Computed values

Within r2SCAN, Al$_2$Au$_3$Sr (space group Cmcm) is found to have a mean Sr Bader volume of 20.2 Å^3, a mean Au Bader volume of 30.2 Å^3 and a mean Al Bader volume of 7.5 Å^3. Within r2SCAN, the 193Ir Mössbauer spectrum of Ga$_2$Ir$_2$LaSr (space group P$\bar{3}$m1) is found to have an iridium isomer shift referenced to metallic iridium of 1.28 mm/s. Ba$_2$IrPdZn$_6$ (space group Fm$\bar{3}$m) was studied in r2SCAN, where its Bader partial charge averaged over Ba sites equals 1.29 e, its Bader partial charge averaged over Ir sites equals -1.42 e, its Bader partial charge averaged over Pd sites equals -1.09 e and its Bader partial charge averaged over Zn sites equals -0.01 e. Within r2SCAN, CaIn$_3$Pt$_2$ (space group Pn$\bar{3}$m) is found to have a C$_{11}$ of 125 GPa, a C$_{12}$ of 63.5 GPa and a C$_{44}$ of 12.7 GPa. Al$_2$Fe$_5$V (space group I4/mmm) was studied in r2SCAN, where its absorptive part ε$_2$ of the interband dielectric function averaged from 800 to 2500 nm equals 36. CaO$_7$V$_5$ (space group P2$_1$/c) was studied in r²SCAN+U, where its band-gap shift per unit pressure equals 6.3 meV/GPa, its calculated bandgap volume deformation potential α$_V$ equals -1.12 eV, its calculated hydrostatic deformation potential of the lowest direct gap (dE/d ln V) equals 1.07 eV, its logarithmic derivative of the magnetic moment with respect to volume equals 0.31 and its bulk modulus B equals 178 GPa. Within HSE06, AcCeLi$_2$Se$_4$ (space group P2/m) is found to have a calculated minimum direct energy gap of 2.50 eV. EuGe$_3$Ni (space group I4mm) was studied in r2SCAN, where its number of 4s electrons per germanium atom in filled states equals 1.4, its centroid of the occupied Ge 4s PDOS (E$_F$ = 0) equals -8.63 eV, its number of 4p electrons per germanium atom in filled states equals 2.6 and its centroid of the occupied Ge 4p PDOS (E$_F$ = 0) equals -3.56 eV. Within r2SCAN, La2MgZn3In4 (space group P-4m2) is found to have a magnitude of the Mg quadrupole coupling constant of 4.92 MHz and a frequency of the uppermost Mg NQR line of 1.48 MHz. Fe2Pd8Sn (space group C2/m) was studied in r2SCAN, where its V/N equals 15.0 A^3/atom. AsIrP (space group P2$_1$) was studied in r2SCAN, where its number of 3p electrons per phosphorus atom in filled states equals 3.4 and its DOS-weighted average of E − E$_{VBM}$ over occupied P 3p states equals -4.03 eV. Within r²SCAN+rVV10, CrGaSe$_3$ (space group Cmc2$_1$) is found to have an effective mass of electrons of 6.40 m0. Within r2SCAN, Ti3O (space group Cmmm) is found to have a bulk modulus B$_0$ of 157 GPa. Within r2SCAN, As$_2$C$_2$HfV$_3$ (space group P3m1) is found to have a Hf 5d projected DOS at the Fermi level (states/eV per Hf atom) of 0.18, a V 3d projected DOS at the Fermi level (states/eV per V atom) of 0.63, a C 2p projected DOS at the Fermi level (states/eV per C atom) of 0.054, an As 4s projected DOS at the Fermi level (states/eV per As atom) of 0.012 and an As 4p projected DOS at the Fermi level (states/eV per As atom) of 0.086. Within r²SCAN+rVV10, As$_4$K$_7$Ta (space group Pmn2$_1$) is found to have a formation energy from the elements of -0.63 eV/atom. Within r2SCAN, Cu$_2$MnNi (space group P4/mmm) is found to have an unscreened Drude plasma energy of 5.80 eV, a smallest principal Drude plasma energy ħω_p of 5.73 eV, an energy of the lowest-lying plasmon of 11.31 eV, a negative of the ratio of the real to the imaginary part of the permittivity at 633 nm of 0.34, a percentage of solar radiation absorbed by an opaque slab of 35 % and a luminous transmittance of a 10 nm thick film of 21 %.